Computed values

Q: What does GW (G0W0@r2SCAN) give for tetragonal MgZn2BeO4 [I-42m, tetragonal]?
A: The calculated band gap is 4.81 eV.